First-principles data

1. Li3SbSe3 (space group R3c): r²SCAN quadrupole coupling size (Sb) 301 MHz, highest NQR line (Sb) 90.3 MHz, field gradient Vzz (Se) 30.6 ×10²¹ V/m², field gradient's asymmetry (Se) 0.12
2. MnPrGeO₅ (space group P-1): r²SCAN+U Neel temperature without 4f moments 20 K, mean field temperature without 4f moments 34 K, Curie Weiss temperature without 4f moments 25 K, magnon bandwidth 7.4 meV, fastest magnon speed 0.80 km/s, slowest magnon speed 0.38 km/s
3. ScAcO₂S (space group P4mm): r²SCAN electrons per atom (filled shells, Sc 3d) 1.2, band centre from the valence band top (filled shells, Sc 3d) -2.37 eV, electrons per atom (filled shells, Ac 6d) 1.3, band centre from the valence band top (filled shells, Ac 6d) -2.40 eV, electrons per atom (filled shells, Ac 5f) 0.5, band centre from the valence band top (filled shells, Ac 5f) -1.88 eV
4. TiNa₂OS₂ (space group P2₁/c): r²SCAN elastic constant (C46) -2.5 GPa
5. Au₃Ge₂Sb₂ (space group P-1): r²SCAN width of hyperbolic range 0.00 eV, mean interband ε2 from 800 to 2500 nm 82
6. CdTe (space group P6₃/m): r²SCAN+rVV10 hole mass (in the ab plane) 1.7 m_e, hole mass (along c) 0.21 m_e [lab value: CdTe (F-43m): hole mass 0.72 m_e; CdTe (zincblende, F-43m): hole mass 0.63 m_e (300 K)]
7. SnMgF₄ (space group C2): HSE06 calculated band gap 4.45 eV
8. SrIn2Ga2 (space group I4/mmm): r²SCAN unscreened plasma energy of free electrons 4.49 eV, least unscreened plasma energy over polarisations 3.04 eV, lowest plasmon 11.88 eV, sunlight absorbed by an opaque piece 37 %, daylight through a 10 nm film 14 %, width of hyperbolic range 0.11 eV
9. CoCaF₄ (space group Cmmm): r²SCAN+U nearest neighbours (Co–F) 2.00 Å, nearest neighbours (Ca–F) 2.23 Å
10. FeMnHf₂ (space group Fm-3m): r²SCAN permittivity at 633 nm (ε1) 0.50, permittivity at 633 nm (ε2) 8.4
11. CuPr₂BaO₅ (space group P4/mbm): r²SCAN bulk modulus 131 GPa
12. VAl₂La₃O₉ (space group C2/m): r²SCAN+U mean Bader basin volume (La) 17.1 Å³, mean Bader basin volume (Al) 3.0 Å³, mean Bader basin volume (V) 7.2 Å³, mean Bader basin volume (O) 11.6 Å³
13. Cu₉MgSb₂ (space group R-3m): r²SCAN states at Fermi level with spin-orbit coupling 0.25 per eV per atom
14. Ti₄Tl₂O₉ (space group C2/m): r²SCAN mean Bader charge (Tl) 0.79 e, mean Bader charge (Ti) 2.30 e, mean Bader charge (O) -1.20 e
15. PaCoO₄ (space group P4/nbm): HSE06 calculated least direct gap 2.86 eV, calculated band gap with spin-orbit coupling 2.82 eV
16. Hf₄MgS₈ (space group C2/m): r²SCAN states at Fermi level with spin-orbit coupling 0.33 per eV per atom, cohesive energy with spin-orbit coupling 5.54 eV/atom